Simulation summary

Ag₃Au₃Cu₂In₆Ni in No. 146; r²SCAN; enthalpy of mixing ΔH_mix from the P3m1 end members NiAuAgIn₂ and CuAuAgIn₂ -2.926 meV per atom